Simulation summary

[r2SCAN] CuMgYZn (F-43m, #216): electrons per atom (filled shells, Y 4d) = 3.0, band centre from the Fermi level (filled shells, Y 4d) = -1.74 eV, electrons per atom (filled shells, Cu 3d) = 9.8, band centre from the Fermi level (filled shells, Cu 3d) = -2.82 eV, electrons per atom (filled shells, Zn 3d) = 9.9, band centre from the Fermi level (filled shells, Zn 3d) = -7.28 eV